Computed values

r2SCAN meta-GGA run on amorphous indium-gallium oxide (2:1 In:Ga), In atom (bonded to 5 O and 1 H; to 6 O without the defect; 2.28 Å from the defect) at an O vacancy holding one H (charge -1; as H on metal; the missing O was bonded to 2 In and 2 Ga; nearest metals In at 1.9 Å, Ga at 1.9 Å, Ga at 2.1 Å, In at 2.6 Å and Ga at 3.5 Å) (remark: such values missed their lab check, which had only other elements; a learned potential made the glass; metals trap two of the electrons, and in HSE06 such forms are almost never as stable as charge +1) finished: ¹¹⁵In quadrupolar coupling constant C_Q = -223 MHz, quadrupolar asymmetry = 0.79